{"formula": "antimony-doped SnO2 (P42/mnm) with [Sb_Sn] = 8.6×10²⁰ cm⁻³ (3.12% of that sublattice)", "case": "neutral dopants in a periodic supercell, undoped r2SCAN lattice parameters, without SOC", "xc": "TASK on r2SCAN geometries", "remark": "not checked against measurements", "height of the Fermi level above the conduction band bottom in the undoped crystal with the same free-electron density and a uniform neutralising background [eV]": 1.040}